SrCaTe$_4$ (space group #125)
functional: r²SCAN
calculated smallest direct gap: 1.410 eV

SbOBr (space group #129)
functional: optB88-vdW
calculated smallest direct gap: 1.758 eV

Ga2ZrO5 (space group Cmcm)
functional: HSE06
calculated smallest direct gap: 5.315 eV
median optical excitation energy: 10.64 eV

CdPb$_3$Zn$_2$O$_6$ (space group #35), on the lattice of CdSn3Zn2O6
functional: GW (G₀W₀@r2SCAN)
calculated smallest direct gap: 1.708 eV

Bi2SO5 (space group P1), at 7.5 GPa
functional: mBJ
calculated smallest direct gap: 4.101 eV

PbZrN$_2$ (space group #122), on the lattice of BaZrN2
functional: GLLB-SC
calculated smallest direct gap: 2.062 eV

CoAsS (space group #31), started as P21
functional: HSEsol
calculated smallest direct gap: 1.714 eV

LiCuZnHfS$_4$ (space group #16), +2% uniaxial strain along [010], other dimensions held
functional: HSE06
calculated smallest direct gap: 2.683 eV
directionally averaged hole effective mass (harmonic mean): 1.393 mₑ
strain-induced change in total energy: 1.420 meV/atom
longitudinal stress in uniaxial tension (+) or compression (−): 1.305 GPa

Al$_3$Ga$_3$S$_6$TeSe$_2$ (space group #8), +2% biaxial strain in the (001) plane
functional: r²SCAN
calculated smallest direct gap: 1.150 eV

Rb$_2$Sn$_2$O$_3$ (space group #166), +1.2% shear strain between [1-100] and [0001]
functional: optB88-vdW
calculated smallest direct gap: 1.173 eV

WMo$_2$Se$_6$ (space group #187), -1.5% biaxial strain in the (0001) plane
functional: rev-vdW-DF2
calculated smallest direct gap: 1.473 eV

CO$_2$ (space group #136), at 2 GPa
functional: HSE06+D3
calculated smallest direct gap: 9.040 eV

GeBiSe$_3$ (space group #148)
functional: optPBE-vdW
calculated smallest direct gap: 0.327 eV

CrAl (space group #227), +1.5% biaxial strain in the (110) plane
functional: GW (G₀W₀@HSE06)
calculated smallest direct gap: 1.349 eV

cubic double perovskite Ba$_2$UZnO$_6$, +1.5% biaxial strain in the (001) plane
functional: PBEsol
calculated smallest direct gap: 1.694 eV

C$_{22}$H$_{18}$B$_2$ (space group #14), at 8 GPa
functional: HSE06+D3
calculated smallest direct gap: 2.589 eV